{"formula": "monoclinic HfO2", "sg": "P2_1/c", "case": "molybdenum in an interstitial position, charge -1, spin 1/2, about C1 symmetry, nucleus: O with 3 Hf at 2.12 to 2.14 Å and 1 Mo at 2.14 Å, 2.14 Å from the atom with the most spin", "xc": "PBEsol on HSE06 geometries", "isotropic hyperfine interaction with the oxygen-17 nucleus [MHz]": -4.05, "A_dip(¹⁷O) (A∥ = A_iso + 2A_dip) [MHz]": -6.33, "¹⁷O quadrupole coupling constant [MHz]": -1.99, "site spin magnetisation (Voronoi-cell integration) [electrons]": 0.050}
{"formula": "alpha-quartz SiO2", "sg": "P3221", "case": "Ge on Si's site next to N on O's site, charge +1, spin 1, about C1 symmetry, nucleus: O with 2 Si at 1.58 to 1.64 Å, 2.6 Å from the atom with the most spin", "xc": "r²SCAN on HSE06 geometries", "remark": "in a test radical the isotropic part was over 25% off the all-electron value", "isotropic hyperfine interaction with the oxygen-17 nucleus [MHz]": -8.06, "A_dip(¹⁷O) (A∥ = A_iso + 2A_dip) [MHz]": -6.81}